DFT results

r2SCAN+rVV10 run on AsO10V3 (P-4m2, tetragonal) finished: lattice strain on going from bulk to free-standing monolayer = -0.7 %, bulk layer spacing d = 4.17 Å, d_min (interlayer, atom to atom) = 2.59 Å
r2SCAN+rVV10 run on GeSe (P63mc) finished: lattice strain on going from bulk to free-standing monolayer = -3.8 %, bulk layer spacing d = 3.89 Å, d_min (interlayer, atom to atom) = 2.91 Å
r2SCAN+rVV10 run on Ge3Te4 (R-3m, rhombohedral) finished: lattice strain on going from bulk to free-standing monolayer = -0.3 %, bulk layer spacing d = 13.69 Å, d_min (interlayer, atom to atom) = 3.96 Å
r2SCAN+rVV10 run on Sn3Te4 (R-3m, rhombohedral) finished: lattice strain on going from bulk to free-standing monolayer = 0.0 %, bulk layer spacing d = 14.18 Å, d_min (interlayer, atom to atom) = 3.97 Å
r2SCAN+rVV10 run on Ni3RhSe8 (P-3m1, trigonal) finished: lattice strain on going from bulk to free-standing monolayer = -3.1 %, bulk layer spacing d = 4.98 Å, d_min (interlayer, atom to atom) = 3.27 Å
r2SCAN+rVV10 run on Nd2Te5 (Cmcm) finished: lattice strain on going from bulk to free-standing monolayer = 0.0 %, bulk layer spacing d = 22.30 Å, d_min (interlayer, atom to atom) = 4.34 Å
r2SCAN+rVV10 run on BrSbTe (P3m1, trigonal) finished: lattice strain on going from bulk to free-standing monolayer = 0.0 %, bulk layer spacing d = 6.57 Å, d_min (interlayer, atom to atom) = 3.85 Å
r2SCAN+rVV10 run on OS2SnY (P4/nmm, tetragonal) finished: lattice strain on going from bulk to free-standing monolayer = -0.4 %, bulk layer spacing d = 14.01 Å, d_min (interlayer, atom to atom) = 3.41 Å